Q: What does hybrid DFT (HSE06) give for the (100) surface of SrCuAsF [P4/nmm] (10.2 Å film)?
A: The workfunction is 3.62 eV.

Task: estimate the v2-sregTM result for the (100) surface of SrMg2SnSi [I4mm] (9.2 Å film).
Answer: workfunction 3.39 eV